First-principles data

[r2SCAN meta-GGA] amorphous In-Ga-Zn oxide (In:Ga:Zn = 3:1:1), O atom (bonded to 4 In; 3.64 Å from the defect) at interstitial H (charge +1; as a hydroxyl; nearest metals In at 2.6 Å, Ga at 2.7 Å, In at 2.7 Å, In at 2.9 Å and In at 3.0 Å) (remark: such values missed their lab check; a learned potential made the glass): C_Q(¹⁷O) = -3.32 MHz, EFG asymmetry parameter η = 0.43
[HSE06 on r2SCAN geometries] amorphous In-Ga-Zn oxide (In:Ga:Zn = 1:3:6), O atom (bonded to 3 Ga; 3.87 Å from the defect) at an O vacancy holding two H (charge +2; as one H on metal and a hydroxyl; the missing O was bonded to 1 Ga and 3 Zn; nearest metals Ga at 1.6 Å, Zn at 2.1 Å, Zn at 2.1 Å, Zn at 2.6 Å and In at 3.4 Å) (remark: such values missed their lab check; a learned potential made the glass): C_Q(¹⁷O) = 4.33 MHz
[HSE06 on r2SCAN geometries] indium zinc oxide (amorphous, 1 In per 5 Zn), O atom (bonded to 1 In and 3 Zn; 3.52 Å from the defect) at an O vacancy holding one H (charge -1; as H on metal; the missing O was bonded to 1 In and 3 Zn; nearest metals Zn at 1.9 Å, Zn at 2.0 Å, Zn at 2.1 Å, In at 2.6 Å and Zn at 3.1 Å) (remark: such values missed their lab check; a learned potential made the glass; metals trap two of the electrons, and in HSE06 such forms are almost never as stable as charge +1): C_Q(¹⁷O) = -3.42 MHz
[r2SCAN meta-GGA] amorphous Ga-Zn oxide (Ga:Zn = 2:1), O atom (bonded to 2 Ga and 1 Zn at 1.85 to 1.98 Å), defect-free, quenched sample 8 (remark: such values missed their lab check; a learned potential made the glass): C_Q(¹⁷O) = 4.17 MHz, EFG asymmetry parameter η = 0.15
[r2SCAN meta-GGA] amorphous In-Ga-Zn oxide (In:Ga:Zn = 1:1:2), O atom (bonded to 2 Ga and 1 Zn; 2.63 Å from the defect) (the higher in coupling of 2 such) at an O vacancy with one H 3.7 Å away (charge -1; as H on metal; the missing O was bonded to 2 Ga and 1 Zn; the metals nearest to the vacant site are Zn at 1.4 Å, In at 1.9 Å, Zn at 2.3 Å, Ga at 3.0 Å and Zn at 3.3 Å) (remark: such values missed their lab check; a learned potential made the glass; metals trap two of the electrons, and in HSE06 such forms are almost never as stable as charge +1): C_Q(¹⁷O) = 6.17 MHz, EFG asymmetry parameter η = 0.63
[HSE06 on r2SCAN geometries] In2O3 with an amorphous structure, O atom (bonded to 3 In at 2.11 to 2.19 Å) (the higher in coupling of 2 such), undefected host, quenched structure no. 7 (remark: such values missed their lab check; a learned potential made the glass): C_Q(¹⁷O) = 4.97 MHz
[r2SCAN meta-GGA] amorphous In-Ga-Zn-O (In:Ga:Zn = 3:2:1), O atom (bonded to 3 In and 1 Ga; 2.79 Å from the defect) at an O vacancy holding two H (charge +2; as one H on metal and a hydroxyl; the missing O was bonded to 2 In and 1 Ga; nearest metals In at 2.0 Å, In at 2.1 Å, Ga at 2.8 Å, Ga at 3.0 Å and Ga at 3.4 Å) (remark: such values missed their lab check; a learned potential made the glass): C_Q(¹⁷O) = -1.53 MHz, EFG asymmetry parameter η = 0.39
[LAK on r2SCAN geometries] amorphous In-Ga-Zn-O (In:Ga:Zn = 4:1:1), O atom (bonded to 3 In; 2.42 Å from the defect) at an O vacancy (charge 0; the missing O was bonded to 4 In; nearest metals In at 1.8 Å, In at 2.0 Å, In at 2.4 Å, In at 2.7 Å and In at 3.6 Å) (remark: such values missed their lab check; a learned potential made the glass; it may ionize in a larger cell): C_Q(¹⁷O) = 5.10 MHz
[r2SCAN meta-GGA] Ga2O3 with an amorphous structure, O atom (bonded to 3 Ga; 3.36 Å from the defect) at interstitial H (charge +1; as a hydroxyl; nearest metals Ga at 2.5 Å, Ga at 2.5 Å, Ga at 2.8 Å, Ga at 2.9 Å and Ga at 3.2 Å) (remark: such values missed their lab check; a learned potential made the glass; includes a lasting rearrangement of the glass): C_Q(¹⁷O) = 6.54 MHz, EFG asymmetry parameter η = 0.27
[r2SCAN meta-GGA] amorphous In-Ga-Zn-O (In:Ga:Zn = 1:3:2), O atom (bonded to 2 Ga and 1 Zn; 2.84 Å from the defect) at an O vacancy with one H 3.8 Å away (charge -1; as H on metal; the missing O was bonded to 3 Ga; the metals nearest to the vacant site are Ga at 1.4 Å, In at 2.1 Å, Zn at 2.4 Å, Ga at 3.3 Å and Ga at 3.4 Å) (remark: such values missed their lab check; a learned potential made the glass; metals trap two of the electrons, and in HSE06 such forms are almost never as stable as charge +1): C_Q(¹⁷O) = 5.32 MHz, EFG asymmetry parameter η = 0.30
[HSE06 on r2SCAN geometries] amorphous In-Ga-Zn-O (In:Ga:Zn = 1:4:1), O atom (bonded to 3 Ga; to 4 Ga without the defect; 3.89 Å from the defect) at interstitial H (charge -1; as H on metal; nearest metals Ga at 1.6 Å, Zn at 2.4 Å, Ga at 2.8 Å, Zn at 2.9 Å and Ga at 3.0 Å) (remark: such values missed their lab check; a learned potential made the glass; usually not the lowest form at this charge): C_Q(¹⁷O) = -4.39 MHz
[LAK on r2SCAN geometries] amorphous In-Ga-Zn oxide (In:Ga:Zn = 5:1:3), O atom (bonded to 1 In, 1 Ga and 2 Zn; 3.03 Å from the defect) at interstitial H (charge -1; as a hydroxyl; nearest metals Zn at 2.3 Å, Zn at 2.4 Å, In at 2.5 Å, Zn at 2.7 Å and Ga at 2.8 Å) (remark: such values missed their lab check; a learned potential made the glass; the structure isn't a minimum in HSE06; it may ionize in a larger cell; metals trap two of the electrons, and in HSE06 such forms are almost never as stable as charge +1; includes a lasting rearrangement of the glass): C_Q(¹⁷O) = -2.30 MHz